DFT results

Q: What does r2SCAN give for Pd2LaLi2 (I4/mmm)?
A: The volume is 19.6 A^3/atom.